When Sr$_{2}$Zn$_{2}$In$_{2}$GaSn$_{3}$ (space group C2) is calculated with PET-OMat-S (machine-learned potential), the lowest zone-center optical phonon frequency (negative if imaginary) is 27.67 cm-1.

When SrCaNCl (space group P-6m2) is calculated with DFT-PBEsol, the lowest zone-center optical phonon frequency (negative if imaginary) is 49.45 cm-1, the mean electronic dielectric constant ε$_{∞}$ is 4.780, the long-wavelength index of refraction (isotropic average) is 2.186 and the extraordinary minus ordinary refractive index is -0.103.

When NaCuC$_{2}$ (space group P4/mmm) is calculated with DFT-PBEsol, the lowest zone-center optical phonon frequency (negative if imaginary) is 90.59 cm-1.

When Cd4Hg3S6Se (space group R3m) (at 1 GPa) is calculated with Stillinger-Weber (force field), the lowest zone-center optical phonon frequency (negative if imaginary) is 28.66 cm-1.

When Ba$_{2}$ZrNbO$_{6}$ (space group Fm-3m) is calculated with DFT-PBEsol (remark: doubtful: two programs disagree under PBEsol), the lowest zone-center optical phonon frequency (negative if imaginary) is 107.6 cm-1.

We ran PET-OMat-S (machine-learned potential) on SrSnS$_{2}$ (space group R-3m) (on the lattice of SrPbS2) and found that its lowest zone-center optical phonon frequency (negative if imaginary) is 23.50 cm-1.

When ordered In$_{0.5}$Ga$_{0.5}$S$_{0.5}$Se$_{0.5}$ (space group R3m) is calculated with rev-vdW-DF2, the lowest zone-center optical phonon frequency (negative if imaginary) is 51.15 cm-1.

When KLiMgSe$_{2}$ (space group I-4m2) is calculated with DFT-PBEsol, the lowest zone-center optical phonon frequency (negative if imaginary) is 61.13 cm-1, the mean electronic dielectric constant ε$_{∞}$ is 4.361, the κ$_{L}$,c(300 K) is 0.721 W/m-K, the long-wavelength index of refraction (isotropic average) is 2.088 and the extraordinary minus ordinary refractive index is -0.074.

When SiI$_{4}$ (space group I-42m) is calculated with rVV10, the lowest zone-center optical phonon frequency (negative if imaginary) is 34.75 cm-1.

When LiTaIrIn (space group F-43m) is calculated with DFT-PBEsol, the lowest zone-center optical phonon frequency (negative if imaginary) is 148.4 cm-1, the mean electronic dielectric constant ε$_{∞}$ is 20.76, the orientation-averaged phonon thermal conductivity at 300 K is 13.95 W/m-K, the orientation-averaged phonon thermal conductivity at 300 K for isotopically pure material is 14.01 W/m-K, the long-wavelength index of refraction (isotropic average) is 4.556 and the extraordinary minus ordinary refractive index is 0.000.

When BaAu2O4 (space group I41/a) is calculated with r2SCAN+D3(BJ)-ATM, the lowest zone-center optical phonon frequency (negative if imaginary) is 89.03 cm-1, the mean electronic dielectric constant ε$_{∞}$ is 5.843 and the long-wavelength index of refraction (isotropic average) is 2.417.

When ScZrCoZn (space group P4mm) (+3% shear strain between [001] and [100]) is calculated with DFT-r2SCAN, the lowest zone-center optical phonon frequency (negative if imaginary) is 132.2 cm-1.

We ran MACE-MPA-0 (machine-learned potential) on Nb$_{6}$C$_{3}$N (space group R3) and found that its lowest zone-center optical phonon frequency (negative if imaginary) is 136.1 cm-1.

We ran DFT (LDA) on Sn$_{3}$TeSe$_{5}$ (space group R3) (-0.75% biaxial strain in the (0001) plane) and found that its lowest zone-center optical phonon frequency (negative if imaginary) is 54.88 cm-1.

When CdSiTeO$_{6}$ (space group P312) is calculated with DFT-r2SCAN, the lowest zone-center optical phonon frequency (negative if imaginary) is 134.2 cm-1.

We ran rVV10 on L12 CrNi$_{3}$ and found that its lowest zone-center optical phonon frequency (negative if imaginary) is 207.7 cm-1.